ordered Hg$_{0.75}$Cd$_{0.25}$S$_{0.5}$Se$_{0.5}$ in Cmm2, using the Hg$_{3}$ZnS$_{2}$Se$_{2}$ cell parameters
functional: B1WC
remark: doubtful: the run may have ended in a false, metastable or unconverged electronic or spin state
median optical transition energy: 3.499 eV

ReRb$_{2}$CsO$_{4}$ in I$\bar{4}$, ε_[110] = -3.6%, uniaxial
functional: PBEsol
median optical transition energy: 6.753 eV
strain-induced change in total energy: 2.926 meV atom⁻¹
uniaxial normal stress (compression negative): -1.182 GPa

Ta$_{2}$AlLaO$_{8}$ in P2
functional: r2SCAN
median optical transition energy: 8.960 eV

Ga4Al4P5As3 in Pmm2, at 8 GPa
functional: PBEsol
median optical transition energy: 4.559 eV

Au4CdHgBr8 in Amm2, on the lattice of Ag4CdHgBr8
functional: r2SCAN
median optical transition energy: 6.163 eV

Li$_{3}$N in Pm$\bar{3}$m
functional: HSE06+BSE
median optical transition energy: 3.163 eV

tetragonal WCaO$_{4}$
functional: r2SCAN
median optical transition energy: 8.809 eV

ordered Ga$_{0.4}$Al$_{0.6}$P in Cm, ε_[100] = -1.5%, uniaxial
functional: N12
median optical transition energy: 4.797 eV

Sr$_{2}$SeI$_{2}$ in P$\bar{3}$m1, using the Sr$_{2}$TeI$_{2}$ cell parameters
functional: HSE06+BSE
median optical transition energy: 5.925 eV

AgBaPO$_{4}$ in I$\bar{4}$
functional: OFR2
median optical transition energy: 9.956 eV

N in Immm, at 4.5 GPa
functional: rev-vdW-DF2
median optical transition energy: 10.02 eV

Al3BNP3 in Cm, -2% biaxial strain in the (010) plane
functional: PBEsol
median optical transition energy: 4.591 eV
strain-induced change in total energy: 9.984 meV atom⁻¹
mean in-plane stress σ$_{∥}$ (positive = tensile): -5.104 GPa

HfS$_{2}$ in P$\bar{6}$m2
functional: TASK
median optical transition energy: 6.505 eV

CdAgCsSe$_{2}$ in I$\bar{4}$m2, using the CsAgCdTe$_{2}$ cell parameters
functional: r2SCAN
median optical transition energy: 5.040 eV

SnHf$_{2}$S$_{4}$Se$_{2}$ in P3m1, ε$_{biax}$ = +0.75% in the (0001) plane
functional: r2SCAN+D3(BJ)
median optical transition energy: 5.090 eV
strain-induced change in total energy: 1.257 meV atom⁻¹
mean in-plane stress σ$_{∥}$ (positive = tensile): 1.209 GPa

TiGeO4 in I-4m2
functional: r2SCAN
median optical transition energy: 7.389 eV
total energy minus that of the C2/m configuration in which 25% of pairs are unlike: 0.779 meV atom⁻¹

CBrN in I4mm, at 2 GPa
functional: rev-vdW-DF2
median optical transition energy: 7.717 eV

HfOI$_{2}$ in R3m, pressurized to 1.5 GPa
functional: TASK
median optical transition energy: 6.399 eV

ordered Cd$_{0.25}$Mg$_{0.75}$Se in Pmm2
functional: PBEsol
median optical transition energy: 5.540 eV

B$_{5}$AlN$_{4}$P$_{2}$ in R3
functional: r2SCAN
median optical transition energy: 7.416 eV

GaIn$_{5}$P$_{3}$Sb$_{3}$ in Pmm2
functional: r2SCAN
median optical transition energy: 3.688 eV

ScKFr$_{2}$Cl$_{6}$ in Fm$\bar{3}$m
functional: PBEsol
median optical transition energy: 9.252 eV
Poisson's ratio (Voigt–Reuss–Hill average): 0.303
longitudinal wave velocity of the polycrystalline aggregate: 2.852 km s⁻¹
aggregate shear-wave velocity V$_{S}$: 1.515 km s⁻¹
elastic-constant Debye temperature T$_{D}$: 158.7 K

ScB$_{3}$N$_{4}$ in Amm2, ordered Ima2 structure
functional: OFR2
median optical transition energy: 5.482 eV

CsMg3ZnPAs2 in Pmm2, -1% biaxial strain in the (010) plane
functional: GAM
median optical transition energy: 3.857 eV
strain-induced change in total energy: 1.317 meV atom⁻¹
mean in-plane stress σ$_{∥}$ (positive = tensile): -0.726 GPa